DFT results

| formula | case | method | remark | ΔE of passivation exchanging atoms with molecular H$_2$ and F$_2$ (negative means exothermic), E$_F$ = midgap of amorphous InGaZnO$_4$ [eV] | passivation reaction energy (negative if exothermic) from HF (Fermi level at mid-gap of amorphous InGaZnO4) [eV] |
|---|---|---|---|---|---|
| V_O+H+F near the interface of amorphous Al$_2$O$_3$ on amorphous InGaZnO$_4$ | 2.0 Å into the amorphous Al2O3 from interface 1 | r²SCAN | one site in one model; a lower structure may be missing; not checked against measurements | -5.30 | -2.48 |